DFT results

## hexagonal TaMoS₄ (P6̄m2), under +2.25% shear between [11̄00] and [112̄0]
LDA+SOC results
N(E) within ~0.2 eV of EF: 0.377 states/eV per atom